Task: estimate the ωB97M-V/SMD//B3LYP-D4 result for the aqueous cleavage of the Ge-Ge bond of Ge(OGeH3)(GeH3)2-GeH3 (a cluster model of germanium under its native oxide) by HF (3 further explicit waters, etchant at 1 mol/L, direct path with no adduct) (remark: this method missed its lab check; the change with temperature is unreliable; ωB97M-V's barriers for Ge and SiGe are far above those from measured etch rates).
Answer: Gibbs free energy barrier at 80 °C (largest rise from the reactants or any preceding minimum) 150.4 kJ mol⁻¹ and log10(k_Eyring/s⁻¹) per bond at 80 °C with 1 mol/L etchant -9.4